third transition state in the aqueous cleavage of the Si-Sb bond of Si(OH)3-SbH2 (a cluster model of antimony-doped silicon) by HF2⁻, 3 further explicit waters, etchant at 1 mol/L, associative path; at this point: H transfer
functional: B3LYP-D4/C-PCM
silicon–antimony separation along the bond to the leaving group: 4.425 Å
imag. freq. (abs. value): 1297 1/cm

α-cristobalite SiO2(101) slab with single (Q3) silanols at a coverage of 4.9 nm⁻², surface O atom (bonded to Si, and to Cu of the adsorbate; 0.3 Å below the adsorbate-free surface's top heavy atom) beside the adsorbed product of the step O-Cu(hfac)* + N2H4 → O-Cu(NHNH2)* + Hhfac (earlier: Cu(hfac)2 binds at O-H and loses hfac as Hhfac), surface coverage 0.61 nm⁻²
functional: HSE06 ΔSCF on r²SCAN+rVV10 geometries
remark: its lab check passed, but had no case like this; the product may have lower forms
O 1s binding energy (referenced to the vacuum level of the adsorbate-free surface, calibrated to one measured line): 536.38 eV
O 1s chemical shift referenced to the substrate's own O 1s line: -1.57 eV

interstitial oxygen near the interfaces of a ZrO2/SiO2 bilayer dielectric on Si(001), 0.9 Å inside amorphous SiO2 from interface 1 between SiO2 and the upper (001) surface of Si, coordinated by 2 Si (q = +1) or 2 Si (q = -2)
functional: TASK
remark: one site in one model; one charge is only metastable; its rebonding leaves an atom further out short of a bond; the defect moves or rebonds away from this site; not converged with the cell's size; its depth differs with its charge; the same calculation in HSE06 missed its lab check
trap energy E_T − E_V for the +1/-2 transition, referenced to the Si valence band: -0.35 eV
trap energy E_T − E_V for the -1/-2 transition, referenced to the Si valence band: -1.55 eV

fluorinated monoclinic HfO2(-111), with 18.3 F per nm², surface Hf atom (bonded to 4 F and 4 O; 2.2 Å below the adsorbate-free surface's top heavy atom) beside intact adsorbed SiHMe3, coverage 0.76 per nm²
functional: r²SCAN ΔSCF on r²SCAN+rVV10 geometries
remark: its lab check passed, but had no case like this; the surface is metastable, as it has a lower form; its calibration, in a metal, may not carry over; a bond of the surface opens; less sure for a transition metal in a compound
Hf 4f7/2 binding energy (referenced to the vacuum level of the adsorbate-free surface, calibrated to one measured line): 24.79 eV

Os2Al3 (space group I4/mmm), free-standing 1.76 nm thick (110) film, 8 atomic layers
functional: PBEsol on rescaled r²SCAN geometries
remark: this method missed its lab check on elements' work functions
Φ: 4.92 eV

diamond-cubic Ge (space group Fd-3m), C on Ge's site next to interstitial H, at the measured lattice, charge 0, spin 1/2, about C3v symmetry, nucleus: C with 1 H at 1.11 Å and 3 Ge at 2.05 to 2.06 Å, part of the defect, 3.28 Å from the atom with the most spin
functional: PBEsol on HSE06 geometries
¹³C Fermi contact term a: 81.8 MHz
axial component b of the carbon-13 hyperfine tensor (A∥ = a + 2b): 4.91 MHz
Voronoi spin population of the atom: 0.052 electrons

interstitial F near the interface of amorphous Al2O3 on amorphous InGaZn4O7, 5.3 Å into the amorphous Al2O3 from interface 1, bonded to 2 Al at charge +1, bonded to 1 Al at charge -1
functional: HSE06
remark: one site in one model
net spin magnetic moment in charge state +1: 0.00 Bohr magnetons
minimum bond length at the F atom (F–Al bond), charge state +1: 1.813 Å
IAO charge of the F atom, charge state +1: -0.48 e

a single Fe adatom on W(100)
functional: transition-state theory on RPBE with r²SCAN+rVV10's prefactor
remark: the same calculation in r2SCAN+rVV10 missed its lab check on barriers
Γ_hop per path in the easiest direction at 25 °C: 2.5e-06 s⁻¹
Γ_hop per path in the easiest direction at 100 °C: 0.012 s⁻¹
Γ_hop per path in the easiest direction at 250 °C: 180 s⁻¹
Γ_hop per path in the easiest direction at 400 °C: 38000 s⁻¹

gas-phase reaction Ta(CH3)3Cl2 + HCl → Ta(CH3)2Cl3 + CH4
functional: transition-state theory with Eckart tunneling on PW6B95-D3(BJ)//ωB97X-D3(BJ)
remark: the same calculation in ωB97M-V missed its lab check on rates
log10(k_∞/cm³ molecule⁻¹ s⁻¹) at 100 °C: -18.0
log10(k_∞/cm³ molecule⁻¹ s⁻¹) at 200 °C: -17.0
log10(k_∞/cm³ molecule⁻¹ s⁻¹) at 300 °C: -16.3
log10(k_∞/cm³ molecule⁻¹ s⁻¹) at 400 °C: -15.7

interfacial Sc in the Cu(111)/N-TiN(111) coincidence interface (N-terminated TiN), interfacial solute density of one atom per 0.66 nm², 4:3 surface cells in coincidence at 30°, TiN side strained by -2.4% and -2.4%
functional: r²SCAN
remark: not checked against measurements; an idealized interface, with no sites tried inside the TiN; the two sides sheared, so it depends on the coverage
solute free-surface segregation energy, Cu fracture surface vs bulk Cu substitutional site (negative if favourable): -0.54 eV

gas-phase protolysis Hf(N(CH3)2)3Cp + HI → Hf(N(CH3)2)3I + CpH
functional: transition-state theory with Eckart tunneling on PW6B95-D3(BJ)//ωB97X-D3(BJ)
remark: the same calculation in ωB97M-V missed its lab check on rates; a far lower saddle may exist
log10(k_∞/cm³ molecule⁻¹ s⁻¹) at 100 °C: -29.6
log10(k_∞/cm³ molecule⁻¹ s⁻¹) at 200 °C: -26.3
log10(k_∞/cm³ molecule⁻¹ s⁻¹) at 300 °C: -24.1
log10(k_∞/cm³ molecule⁻¹ s⁻¹) at 400 °C: -22.6

gaseous CuF(hfac), name: fluoro(hexafluoroacetylacetonato)copper
functional: B2GP-PLYP-D3(BJ)//ωB97X-D3(BJ)
remark: not checked against measurements; a ground state's spin is unsure
adiabatic ionization energy: 10.25 eV

SiIOCH(CH3)2* dissociation into SiOCH(CH3)2* and I* on the Si-terminated C49-TiSi2(021) surface (a < c < b)
functional: r²SCAN+rVV10//rev-vdW-DF2
remark: not checked against measurements
reaction energy for separately adsorbed reactants and products: -0.79 eV

hydroxylated (-111) surface of monoclinic ZrO2 with 4.5 bridging OH groups per nm², C atom (bonded to 3 H and C) of intact adsorbed BuSH, surface coverage 0.75 nm⁻²
functional: HSE06 ΔSCF on r²SCAN+rVV10 geometries
remark: not checked against measurements; at best metastable, as a reacted form is lower; a bond of the surface opens
core-level C 1s binding-energy shift (relative to C bonded to 3 H and C in gaseous BuSH): -1.11 eV

N loss from adsorbed N2O to give NO* and N* on Ir(111) after preadsorption of 1.9 C5H5 per nm², simulation cell of 1.61 nm² in the surface plane
functional: r²SCAN+rVV10//rev-vdW-DF2
remark: not checked against measurements; the layer rearranges into a lower form than its reference; the layer has a lower arrangement that the search missed
reaction energy for separately adsorbed reactants and products: -1.11 eV

hexagonal GaN, Ag_Ga defect, charge -1, spin 1/2, about C3v symmetry, nucleus: Ga with 4 N at 1.92 to 1.96 Å, 1.92 Å from the atom with the most spin, mean of 3 alike
functional: HSE06
remark: the isotropic part lacks core polarization
isotropic hf interaction constant a of ⁶⁹Ga: -55.5 MHz
axial hyperfine coupling constant b of ⁶⁹Ga (with A∥ = a + 2b): 0.77 MHz

zinc-blende GaP, Ir_Ga defect, ground-state configuration in each charge state
functional: r²SCAN
remark: not checked against measurements
minimum principal component of the elastic dipole tensor, charge state +1, Fermi level at the valence band maximum (positive for expansion): -3.5 eV
elastic dipole tensor, middle principal component, q = +1, E_F at VBM, positive if the defect expands the lattice: -3.3 eV
largest principal value of the elastic dipole tensor in charge state +1 with the Fermi level at the VBM (positive for lattice expansion): 2.7 eV

amorphous In-Zn oxide (In:Zn = 2:1), In atom (neighbours O at 2.06, 2.09, 2.11, 2.20, 2.35 and 2.35 Å; nearest metal In at 2.99 Å; 2.77 Å from the defect) at interstitial H (charge +1; as a hydroxyl; nearest metals Zn at 2.4 Å, In at 2.8 Å, In at 2.8 Å, In at 2.9 Å and In at 3.2 Å)
functional: LAK on r²SCAN geometries
remark: such values missed their lab check, which had only other elements; a learned potential made the glass
C_Q(¹¹⁵In): -232 MHz
electric-field-gradient (EFG) asymmetry η: 0.41

hydroxylated wz-ZnO(0001) with 5.6 bridging OH per nm², reaction O-SnCl3* + H2O → O-SnCl2(OH)* + HCl (co-reactant's ligand exchange; following O-H* + SnCl4 → O-SnCl3* + HCl; the grafted Sn is bonded to one O and one OH of the surface), 1.08 nm² slab cell
functional: transition-state theory on ωB97M-V//r²SCAN+rVV10
remark: r2SCAN+rVV10 missed its lab check on barriers; a higher saddle may lie on the way; the barrier may be largely the molecule's release from another site; the polar slab has an unscreened field; the products lie above the transition state; the saddle may be that of another motion
log10 of the reaction rate per free site in s⁻¹ from the gas at 1 Torr and 300 °C: -0.1
log10 of the reaction rate per free site in s⁻¹ from the gas at 1 Torr and 400 °C: 0.3
log10 of the surface reaction rate constant in s⁻¹, starting from the adsorbed state, at 100 °C: -6.0
log10 of the surface reaction rate constant in s⁻¹, starting from the adsorbed state, at 200 °C: -1.8
log10 of the surface reaction rate constant in s⁻¹, starting from the adsorbed state, at 300 °C: 1.0
log10 of the surface reaction rate constant in s⁻¹, starting from the adsorbed state, at 400 °C: 2.9

the reaction (CH3)3CNH2* → CH3C(CH2)(CH3)NH2* + H* on Ru(0001) precovered with 2.9 tmm per nm², 1.02 nm² cell, tmm: trimethylenemethane
functional: optB88-vdW//rev-vdW-DF2
remark: the same calculation in rev-vdW-DF2 missed its lab check on clean surfaces' barriers; it binds differently on the clean surface
change in transition-state energy from the clean surface, with both energies relative to the gas: 1.43 eV

non-crystalline In-Ga oxide of metal composition In:Ga = 1:5, O atom (bonded to 3 Ga; 3.82 Å from the defect) at interstitial H (charge +1; as a hydroxyl; nearest metals Ga at 2.3 Å, Ga at 2.5 Å, Ga at 2.7 Å, In at 2.9 Å and In at 3.1 Å)
functional: LAK on r²SCAN geometries
remark: such values missed their lab check; a learned potential made the glass
¹⁷O quadrupole coupling C_Q (eQV_zz/h): 4.76 MHz

reaction 1/2 [RhCl(PF3)2]2(g) + 1/6 B2H6(g) → Rh(s) + 1/3 BCl3(g) + 2 PF3(g) + 1/2 H2(g)
functional: ωB97M(2) with measured sublimation enthalpies
remark: the same calculation in ωB97M-V missed its lab check
Δ_rH(298 K): 0.71 eV

antiferrodistortive SrTiO3, Re_Ti defect, total magnetization (μB): 0 for q = +3, 1 for q = +2
functional: r²SCAN + one-dimensional multiphonon theory with HSE06 coupling
remark: the carrier changes its orbital on the way; depends on the cell's size; may include a distortion of the host itself; from an extrapolated curve; other routes probably dominate; such values missed their lab check badly, and real capture can be far faster
electron trapping cross-section at 300 K, direct multiphonon mechanism, trap charge +3 before capture: 1.3e-14 cm²

the aqueous cleavage of the Si-C bond of SiF3-C(SiH3)3 (a cluster model of SiC or SiCO) by HF2⁻, 3 further explicit waters, etchant at 1 mol/L, associative path
functional: ωB97M-V/C-PCM//B3LYP-D4
remark: this method missed its lab check; no saddle was found, so a constrained structure stands in for it
ΔG of TS1 for Si-F bond formation at 25 °C with respect to the separate reactants: 42.4 kJ/mol
Gibbs energy of the third transition state relative to the separated reactants (Si-C breaks, 25 °C): 95.7 kJ/mol

hydroxylated rutile-phase SnO2(110) with 4.7 on-top OH and 4.7 bridging OH per square nanometre, N atom (in H3N2; bonded to 2 H and N; accepting an H bond from O, donating an H bond to O) of the adsorbed product of the step OH* + N2H4 → NHNH2* + H2O, surface coverage 0.78 nm⁻²
functional: PBEsol ΔSCF on r²SCAN+rVV10 geometries
remark: not checked against measurements; the product may have lower forms
ΔBE(N 1s) vs. N bonded to 2 H and N in N2H4(g): -0.36 eV

non-crystalline In-Ga oxide of metal composition In:Ga = 2:1, O atom (bonded to 3 In and 1 Ga; 3.31 Å from the defect) at interstitial H (charge -1; as H on metal; nearest metals Ga at 1.7 Å, In at 1.9 Å, In at 2.9 Å, In at 3.2 Å and Ga at 3.6 Å)
functional: r²SCAN
remark: such values missed their lab check; a learned potential made the glass; usually not the lowest form at this charge; the sign means little, as η is near 1
¹⁷O quadrupole coupling C_Q (eQV_zz/h): -1.95 MHz
electric-field-gradient (EFG) asymmetry η: 0.94

Mo (space group Im-3m), free-standing 1.18 nm thick (111) film, 13 atomic layers, with 5.8 Cl atoms/nm² adsorbed in an ordered layer on the top face
functional: PBEsol on rescaled r²SCAN geometries
DOS at E_F per conductor atom: 0.647 states/(eV atom)

4H-SiC, As_Si–F_C complex, 4H host, C1-symmetric defect of net charge 0
functional: PBEsol at r²SCAN's lattice
shortest F–Si bond length at the defect: 1.641 Å

reaction AlH3(N(CH3)3)* → AlH2(N(CH3)3)* + H* on Al/Ni-terminated NiAl(110) precovered with 1.2 iPr-dad per nm², 1.64 nm² cell, iPr-dad: 1,4-diisopropyl-1,4-diazabutadiene
functional: RPBE//rev-vdW-DF2
remark: the clean surface's cell may differ in width
change in transition-state energy from the clean surface, with both energies relative to the gas: 0.92 eV

C on Si's site near the interface of SiO2 on 4H-SiC(1-100), 1.3 Å into the 4H-SiC from interface 2, at a site bonded to 3 C + 1 O
functional: TASK
remark: one site in one model; one charge is only metastable; the same calculation in HSE06 missed its lab check
E_t − E_v (+1/0), 4H-SiC: -0.50 eV
E_t − E_v (0/-1), 4H-SiC: 3.66 eV
E_t − E_v (0/-2), 4H-SiC: 3.24 eV

bixbyite In2O3, Mg_In–Ti_In complex, charge +1, spin 1/2, on the In site with 6 O at a mean 2.18 Å and the In site with 6 O at a mean 2.19 Å, about C1 symmetry, nucleus: In with 6 O at 2.12 to 2.36 Å, 2.36 Å from the atom with the most spin
functional: HSE06
remark: a lower, rearranged state exists
indium-115 quadrupole coupling constant eQV_zz/h: 248 MHz
EFG asymmetry (V_xx − V_yy)/V_zz: 0.41
Voronoi spin population of the atom: -0.004 electrons
atomic s spin population ρ_s (PAW sphere): -0.001 electrons
p contribution to the site's PAW-sphere spin magnetisation: -0.003 electrons

Pt (space group Fm-3m, no. 225), Y substituting for Pt at the unstable stacking fault for 1/6[11-2] slip on (111)
functional: RPBE on r²SCAN geometries
remark: not checked against measurements
E_seg at the site nearest the fault plane, negative for binding: -0.243 eV